Task: estimate the r²SCAN+D4 result for FeSi-type GaPd.
Answer: lattice constant a 4.887 Å
Measurements on GaPd (P213) find a = 4.896 Å (cubic P2_13, single crystal, single-crystal X-ray diffraction).